Calculated properties

an O vacancy holding two H in amorphous In-Ga-Zn oxide (In:Ga:Zn = 5:1:6) (mean over sites) was studied in r2SCAN + transition-state theory (remark: a learned potential made the glass; not checked against measurements), where its log10 of the lowest-barrier hop's rate per second (charge 0, H moves among the metals, at 100 °C) equals 3.8, its log10 of the lowest-barrier hop's rate per second (charge 0, H moves among the metals, at 250 °C) equals 6.5 and its log10 of the lowest-barrier hop's rate per second (charge 0, H moves among the metals, at 400 °C) equals 7.9.
Within HISS + transition-state theory with r2SCAN prefactors, one H sitting in an O vacancy of amorphous Ga-Zn oxide having Ga:Zn = 1:1 (average over sites) (remark: a learned potential made the glass; not checked against measurements) is found to have a log10 of the lowest-barrier hop's rate per second (charge +1, from H on metal to a hydroxyl, at 100 °C) of -8.5, a log10 of the lowest-barrier hop's rate per second (charge +1, from H on metal to a hydroxyl, at 250 °C) of -2.3 and a log10 of the lowest-barrier hop's rate per second (charge +1, from H on metal to a hydroxyl, at 400 °C) of 1.3.
interstitial H in a-InGaZnO<sub>4</sub> cooled at a rate of 3 K ps⁻¹ (average over sites) was studied in DD-PBE0 + transition-state theory with r2SCAN prefactors (remark: a learned potential made the glass; not checked against measurements), where its log10 of the lowest-barrier hop's rate per second (charge +1, the proton moves to another O, at 100 °C) equals 4.8, its log10 of the lowest-barrier hop's rate per second (charge +1, the proton moves to another O, at 250 °C) equals 7.1 and its log10 of the lowest-barrier hop's rate per second (charge +1, the proton moves to another O, at 400 °C) equals 8.3.
Within HISS + transition-state theory with r2SCAN prefactors, an O vacancy occupied by two H in amorphous Ga-Zn oxide with Ga:Zn = 1:2 (average over sites) (remark: a learned potential made the glass; not checked against measurements) is found to have a log10 of the lowest-barrier hop's rate per second (charge 0, from two H on metals to H2, at 100 °C) of -9.6, a log10 of the lowest-barrier hop's rate per second (charge 0, from two H on metals to H2, at 250 °C) of -3.1 and a log10 of the lowest-barrier hop's rate per second (charge 0, from two H on metals to H2, at 400 °C) of 0.5.